Computed values

## bare Si0.5Ge0.5(100) in the p(2×2) buckled-dimer reconstruction, surface Si atom (bonded to 3 Ge, and to O of the adsorbate; 4.4 Å below the adsorbate-free surface's top heavy atom) beside reacted O3 (split into 3 × O (on Si)), adsorbate coverage of 0.82 per nm²
r2SCAN ΔSCF on r2SCAN+rVV10 geometries results
remark: one random arrangement of the alloy; other products may be lower
Si 2p3/2 binding energy (referenced to the vacuum level of the adsorbate-free surface, calibrated to one measured line): 105.08 eV
ΔBE(Si 2p3/2) vs. the substrate peak: 0.87 eV
initial-state contribution to the substrate-referenced silicon 2p3/2 binding-energy shift: 0.58 eV
core-hole screening contribution to the Si 2p3/2 BE shift relative to the substrate signal: 0.29 eV

## Si(100)-(2×1), with one NH2 and one H on each dimer, and every NH2 on the same side of the row, surface Si atom (bonded to N and 2 Si, and to C of the adsorbate; 1.5 Å below the adsorbate-free surface's top heavy atom) beside reacted C2H4 (inserted into a surface Si-Si bond), coverage 0.85 per nm²
PBEsol ΔSCF on r2SCAN+rVV10 geometries results
remark: other products may be lower
Si 2p3/2 binding energy (referenced to the vacuum level of the adsorbate-free surface, calibrated to one measured line): 104.12 eV
ΔBE(Si 2p3/2) vs. the substrate peak: 0.74 eV

## adsorbate-free Ti(0001), Si atom (in C6H12NSi2; bonded to N and 3 C; one of 2 alike) of reacted SiMe3(NHSiMe3) (split into C6H12NSi2 (on Ti) and 7 × H (on Ti)), adsorbate coverage of 0.84 per nm²
RPBE ΔSCF on r2SCAN+rVV10 geometries results
remark: its lab check passed, but had no case like this; other products may be lower
Si 2p3/2 core-level binding energy (CLBE, Fermi-level reference, aligned to one measured peak): 100.60 eV

## bare monoclinic ZrO2(-111), Si atom (in Br3Si; bonded to 3 Br, and to O of the surface) of reacted SiBr4 (split into Br3Si (on O and Zr) and Br (on Zr)), coverage 0.75 per nm²
r2SCAN ΔSCF on r2SCAN+rVV10 geometries results
remark: its lab check passed, but had no case like this; other products may be lower
Si 2p3/2 binding energy (referenced to the vacuum level of the adsorbate-free surface, calibrated to one measured line): 108.51 eV

## α-cristobalite SiO2(101) with 4.9 F per nm², surface Si atom (bonded to 3 O, and to C of the adsorbate; 1.4 Å below the adsorbate-free surface's top heavy atom) beside reacted CF2 (turned into CF3 (with F from the slab, on Si)), coverage 0.61 per nm²
PBEsol ΔSCF on r2SCAN+rVV10 geometries results
remark: its lab check passed, but had no case like this; other products may be lower
Si 2p3/2 binding energy (referenced to the vacuum level of the adsorbate-free surface, calibrated to one measured line): 109.14 eV
ΔBE(Si 2p3/2) vs. the substrate peak: -0.36 eV

## amorphous Si3N4 with 4.3 F and 4.3 NH per nm², surface Si atom (bonded to 4 N, and to N of the adsorbate; 1.5 Å below the adsorbate-free surface's top heavy atom) beside intact adsorbed pyridine, coverage 0.86 per nm²
r2SCAN ΔSCF on r2SCAN+rVV10 geometries results
remark: its lab check passed, but had no case like this; one small patch, and a learned potential made the glass; the surface is metastable, as it has a lower form
Si 2p3/2 binding energy (referenced to the vacuum level of the adsorbate-free surface, calibrated to one measured line): 107.13 eV
ΔBE(Si 2p3/2) vs. the substrate peak: 0.11 eV
initial-state contribution to the substrate-referenced silicon 2p3/2 binding-energy shift: 0.14 eV
core-hole screening contribution to the Si 2p3/2 BE shift relative to the substrate signal: -0.03 eV

## fluorinated (111) face of bixbyite-structured In2O3 carrying 3.4 bridging fluorine atoms per square nanometer, Si atom (in C3H9Si; bonded to 3 C, and to F of the surface) of reacted SiMe3Cl (split into C3H9FSi (with F from the slab, with no bond to the surface) and Cl (on In)), adsorbate coverage of 0.56 per nm²
r2SCAN ΔSCF on r2SCAN+rVV10 geometries results
remark: its lab check passed, but had no case like this; other products may be lower
Si 2p3/2 binding energy (referenced to the vacuum level of the adsorbate-free surface, calibrated to one measured line): 107.19 eV

## bare (0001) surface of α-Al2O3, Si atom (bonded to 3 O of the surface) of reacted SiCl2 (split into Si (on O) and 2 × Cl (on Al)), adsorbate coverage of 0.73 per nm²
HSE06 ΔSCF on r2SCAN+rVV10 geometries results
remark: its lab check passed, but had no case like this; other products may be lower
Si 2p3/2 binding energy (referenced to the vacuum level of the adsorbate-free surface, calibrated to one measured line): 106.47 eV

## adsorbate-free Pt(111), Si atom (in C3H9Si; bonded to 3 C, and to Pt of the surface) of reacted SiHMe3 (split into C3H9Si (on Pt) and H (on Pt)), adsorbate coverage of 0.94 per nm²
PBEsol ΔSCF on r2SCAN+rVV10 geometries results
remark: its lab check passed, but had no case like this; other products may be lower
Si 2p3/2 core-level binding energy (CLBE, Fermi-level reference, aligned to one measured peak): 99.17 eV

## Ge(100)-(2×1):H with H–Ge–Ge–H dimers, Si atom (in Cl3Si; bonded to 3 Cl, and to Ge of the surface) of the adsorbed product of the step Ge-H* + SiCl4 → Ge-SiCl3* + HCl, adsorbate coverage of 0.78 per nm²
PBEsol ΔSCF on r2SCAN+rVV10 geometries results
remark: its lab check passed, but had no case like this; the product may have lower forms
Si 2p3/2 binding energy (referenced to the vacuum level of the adsorbate-free surface, calibrated to one measured line): 106.79 eV

## adsorbate-free Re(0001), Si atom (in C3H9Si; bonded to 3 C, and to 3 Re of the surface) of the adsorbed product of the step SiMe3(NMe2) → SiMe3* + NMe2*, adsorbate coverage of 0.95 per nm²
r2SCAN ΔSCF on r2SCAN+rVV10 geometries results
remark: its lab check passed, but had no case like this; the product may have lower forms
Si 2p3/2 core-level binding energy (CLBE, Fermi-level reference, aligned to one measured peak): 99.82 eV

## hydroxylated (001) face of anatase-phase TiO2 bearing 4.7 terminal OH groups per square nanometer, Si atom (in ClH2Si; bonded to 2 H and Cl, and to O of the surface) of the adsorbed product of the step O-H* + SiH2Cl2 → O-SiH2Cl* + HCl, adsorbate coverage of 0.78 per nm²
r2SCAN ΔSCF on r2SCAN+rVV10 geometries results
remark: its lab check passed, but had no case like this; the real surface's full reconstruction is left out; the product may have lower forms
Si 2p3/2 binding energy (referenced to the vacuum level of the adsorbate-free surface, calibrated to one measured line): 107.32 eV

## bare Cu2O(111), Si atom (in C6H16NSi; bonded to 2 H and N, and to O and Cu of the surface) of reacted SiH3(NiPr2) (split into C6H16NSi (on Cu and O) and H (on Cu)), coverage 0.81 per nm²
PBEsol ΔSCF on r2SCAN+rVV10 geometries results
remark: its lab check passed, but had no case like this; another termination may be more stable; the surface is metastable, as it has a lower form; includes a rearrangement of the slab; other products may be lower
Si 2p3/2 binding energy (referenced to the vacuum level of the adsorbate-free surface, calibrated to one measured line): 106.65 eV

## bare GaN(10-10), Si atom (in C2H7Si; bonded to H and 2 C, and to N of the surface) of reacted SiHMe3 (split into C2H7Si (on N) and CH3 (on Ga)), coverage 1.01 per nm²
PBEsol ΔSCF on r2SCAN+rVV10 geometries results
remark: its lab check passed, but had no case like this; other products may be lower
Si 2p3/2 binding energy (referenced to the vacuum level of the adsorbate-free surface, calibrated to one measured line): 106.03 eV

## clean CoSi2(111) surface with Si–Co–Si trilayer termination, surface Si atom (bonded to 3 Co and 2 Si, and to F of the adsorbate; 0.3 Å below the adsorbate-free surface's top heavy atom; one of 2 alike) beside intact adsorbed MoF6, adsorbate coverage of 0.91 per nm²
RPBE ΔSCF on r2SCAN+rVV10 geometries results
remark: its lab check passed, but had no case like this; partly dissociated, with a bond stretched by over 18%; at best metastable, as a reacted form is lower
Si 2p3/2 core-level binding energy (CLBE, Fermi-level reference, aligned to one measured peak): 100.19 eV
ΔBE(Si 2p3/2) vs. the substrate peak: 0.70 eV

## bare, unpassivated (110) In0.5Ga0.5As, Si atom (in H2ISi; bonded to 2 H and I, and to As of the surface) of reacted SiH2I2 (split into H2ISi (on As) and I (on In)), adsorbate coverage of 0.69 per nm²
PBEsol ΔSCF on r2SCAN+rVV10 geometries results
remark: its lab check passed, but had no case like this; the alloy is an ordered stand-in; other products may be lower
Si 2p3/2 binding energy (referenced to the vacuum level of the adsorbate-free surface, calibrated to one measured line): 105.87 eV

## bare cubic TaN(100), distorted, Si atom (bonded to 3 Cl, and to N of the surface) of intact adsorbed Si2Cl6, coverage 0.65 per nm²
RPBE ΔSCF on r2SCAN+rVV10 geometries results
remark: its lab check passed, but had no case like this; the thin slab distorts; the surface is metastable, as it has a lower form; partly dissociated, with a bond stretched by over 18%; the slab is probably too thin, so it may be 0.4 eV off
Si 2p3/2 core-level binding energy (CLBE, Fermi-level reference, aligned to one measured peak): 100.92 eV

## bare NiSi (010) substrate (Pnma axes, b < a, c), surface Si atom (bonded to 4 Ni and Si, and to Si of the adsorbate; 0.2 Å above the adsorbate-free surface's top heavy atom; one of 2 alike) beside intact adsorbed SiF2, adsorbate coverage of 0.89 per nm²
RPBE ΔSCF on r2SCAN+rVV10 geometries results
remark: its lab check passed, but had no case like this; the thin slab distorts; the surface is metastable, as it has a lower form; at best metastable, as a reacted form is lower
Si 2p3/2 core-level binding energy (CLBE, Fermi-level reference, aligned to one measured peak): 99.13 eV
ΔBE(Si 2p3/2) vs. the substrate peak: -0.55 eV

## bare, unpassivated (100) MgO, Si atom (bonded to 4 O, and to O of the surface) of intact adsorbed Si(OEt)4, adsorbate coverage of 0.71 per nm²
r2SCAN ΔSCF on r2SCAN+rVV10 geometries results
remark: its lab check passed, but had no case like this
Si 2p3/2 binding energy (referenced to the vacuum level of the adsorbate-free surface, calibrated to one measured line): 107.12 eV

## adsorbate-free W(110), Si atom (bonded to N and 3 C) of intact adsorbed trimethyl(pyrrolidino)silane, adsorbate coverage of 0.88 per nm²
RPBE ΔSCF on r2SCAN+rVV10 geometries results
remark: its lab check passed, but had no case like this; the hole is probably overscreened in this small cell
Si 2p3/2 core-level binding energy (CLBE, Fermi-level reference, aligned to one measured peak): 101.24 eV

## bare, unpassivated (110) GaAs, Si atom (bonded to N and 3 C; one of 2 alike) of intact adsorbed SiMe3(NHSiMe3), adsorbate coverage of 0.74 per nm²
HSE06 ΔSCF on r2SCAN+rVV10 geometries results
remark: its lab check passed, but had no case like this
Si 2p3/2 binding energy (referenced to the vacuum level of the adsorbate-free surface, calibrated to one measured line): 106.19 eV

## H_fcc/Ru(0001) at θ_H = 1, Si atom (in C8H23N2Si; bonded to 2 H and 2 N, and to 2 Ru of the surface) of reacted SiH2(NEt2)2 (turned into C8H23N2Si (with H from the slab, on Ru)), adsorbate coverage of 0.63 per nm²
RPBE ΔSCF on r2SCAN+rVV10 geometries results
remark: its lab check passed, but had no case like this; other products may be lower
Si 2p3/2 core-level binding energy (CLBE, Fermi-level reference, aligned to one measured peak): 101.08 eV

## bare hexagonal La2O3(0001), Si atom (bonded to 2 C and 2 N, and to O of the surface) of intact adsorbed SiMe2(NMe2)2, coverage 0.83 per nm²
PBEsol ΔSCF on r2SCAN+rVV10 geometries results
remark: its lab check passed, but had no case like this; a little less sure, as it converged slowly
Si 2p3/2 binding energy (referenced to the vacuum level of the adsorbate-free surface, calibrated to one measured line): 104.95 eV

## clean (-111)-oriented monoclinic HfO2 surface, Si atom (bonded to 4 F, and to O of the surface) of intact adsorbed SiF4, adsorbate coverage of 0.76 per nm²
PBEsol ΔSCF on r2SCAN+rVV10 geometries results
remark: its lab check passed, but had no case like this; at best metastable, as a reacted form is lower
Si 2p3/2 binding energy (referenced to the vacuum level of the adsorbate-free surface, calibrated to one measured line): 108.62 eV